Within GW (G0W0@r2SCAN), KCuH3 [#139] (same cell size and shape as KAuH3) is found to have a calculated minimum direct band gap of 2.589 eV.
Within hybrid DFT (HSE06), SrHOBr [#12] is found to have a calculated minimum direct band gap of 5.684 eV.